{"formula": "antiperovskite Mn3PtN", "xc": "r²SCAN, by a search for non-collinear orders", "net moment with spins free to turn [μB per formula unit]": 0.00}
{"formula": "double perovskite La2ZnRhO6", "xc": "r²SCAN", "density [g/cm³]": 7.22, "energy above competing phases [meV/atom]": -9, "cohesive energy [eV/atom]": 5.67}
{"formula": "K10Co4O9", "sg": "P1", "xc": "r²SCAN+U", "largest atomic moment [μB]": 2.33, "magnetisation [T]": 0.00, "lead of parallel spins over the best other order [meV per magnetic atom]": -40}
{"formula": "HgZn2SeS2", "sg": "Cmc2_1, orthorhombic", "xc": "DD-RSH-CAM with spin-orbit coupling", "calculated excess of the least direct gap over the band gap by DD-RSH-CAM [eV]": 0.00}